{"compound": "GaN2Sc", "space_group": "Pmc21", "method": "DSH", "calculated band gap [eV]": 3.99}